| crystal | symmetry | system | theory | electronic density of states near the Fermi level (within about 0.2 eV) [states/eV per atom] |
|---|---|---|---|---|
| LaPt₂Al₂ | P4/nmm | - | MS0 | 0.762 |
| Ti₃SeTe₅ | P3m1 | shear strain of +1.5% between the [11̄00] and [112̄0] directions | mBEEF | 0.402 |